Calculated properties

formula, space group, theory, remark, calculated band-gap energy [eV], experiment
MnGa2Br2Cl6, C2/m, hybrid DFT (HSE06), -, 4.76, -
Ca6MgAl2, Immm, DFT (r2SCAN), -, 0.00, -
Cu(AsF6)F, Imma, hybrid DFT (HSE06), -, 4.98, -
PuTaN₃, Pnma, hybrid DFT (HSE06), -, 1.44, -
Cs₄PdP₂Se₈, P2₁/c, r2SCAN+rVV10, -, 1.58, -
C₁₈H₂₈Cl₄N₄O₁₀S₂Zn, P1̄, hybrid DFT (HSE06), -, 4.42, -
orthorhombic Tl-2201, Cmce, r2SCAN+U, -, 0.13, -
MgSb3, Pmm2, r2SCAN+rVV10, -, 0.00, -
Cd₄OF₆, P4₂/nmc, hybrid DFT (HSE06), -, 3.70, -
BaSrCu4V4O16, I-42d, r2SCAN+U, -, 2.11, -
K4Y3USe8, R-3m, r2SCAN+rVV10, -, 0.24, -
Sr₂CaBiP, P4/mmm, hybrid DFT (HSE06), -, 0.31, -
C₁₄H₁₄Cl₄O, P1̄, r2SCAN+rVV10, -, 3.71, -
LaPd8Pt4, I4/mmm, DFT (r2SCAN), -, 0.00, -
LiAc2CoO6, I4/mmm, r2SCAN+U, -, 0.81, -
MnIn₃O₆, R3̄, hybrid DFT (HSE06), -, 1.27, -
tetragonal strontium stannate, -, GW (G0W0 from r2SCAN), -, 4.05, "SrSnO3 (orthorhombic perovskite, Pnma): band gap 4.27 eV (indirect)"
Ca₂AlTaO₆, P4mm, hybrid DFT (HSE06), -, 4.32, -
FrRb₂Au₃Sb₂, R3̄m, hybrid DFT (HSE06), -, 1.47, -
Er₂P₃N₇, P4̄2₁m, hybrid DFT (HSE06), 4f levels left out, 4.60, -
SrMoAsO₆, P312, hybrid DFT (HSE06), -, 2.06, -
K4PbSi2Se6, C2, r2SCAN+rVV10, -, 2.44, -
Ba₂SrV₂O₈, R3m, hybrid DFT (HSE06), -, 5.35, -
MnSbO₂(PO₄), Pbcn, hybrid DFT (HSE06), -, 3.18, -